Computed values

At the ωB97X-D3(BJ) level, the product complex of the gas-phase ligand exchange Ta(N(CH3)2)5 + Al(CH3)3 → Ta(N(CH3)2)4(CH3) + Al(N(CH3)2)(CH3)2 (singlet) shows an interatomic distance R(Ta-N) for the bond cleaved during the reaction of 2.35 angstrom, a tantalum-nitrogen bond order from Mayer analysis for the bond that the reaction breaks of 0.42, an interatomic distance R(Al-C) for the bond cleaved during the reaction of 3.26 angstrom, an aluminum-carbon bond order from Mayer analysis for the bond that the reaction breaks of 0.04, a separation of the tantalum and carbon atoms between which the reaction forms a bond of 2.26 angstrom and a Mayer bond index of the Ta-C bond that the reaction creates of 1.09.
At the B3LYP-D4/C-PCM level, TS2 of H₃PO₄-mediated Ta-N bond scission in aqueous solution for the TaO(OH)₂-NHTaO(OH)₂ cluster (oxidised Ta nitride surface model) (3 further explicit waters, etchant at 1 mol/L, a path on which the metal first binds the new group; at this point: Ta-O forms) shows a d(Ta–N) for the bond to the leaving group of 2.151 angstrom, an imaginary-mode frequency ν_i (magnitude) of 85 cm^-1, a Ta···O distance for the bond being formed of 2.914 angstrom and a ∠(forming bond, bond to LG) of 90 °.
At the ωB97X-D3(BJ) level, the gas-phase metathesis of Ta(CH₃O)₅ with SiH₃N(CH₃)₂ to form Ta(N(CH₃)₂)(CH₃O)₄ and SiH₃OCH₃ shows a length of the newly formed Ta–N bond in the first product of 1.99 angstrom, a first-product Mayer bond order for the newly created Ta–N bond of 1.14, a charge on Ta in the first product from Hirshfeld population analysis of 0.84 e, a Si-O distance (new bond, second product) of 1.65 angstrom, a Mayer's bond order for the new silicon-oxygen bond in the second-listed product of 1.13 and a q_Hirshfeld(Si) in product 2 of 0.38 e.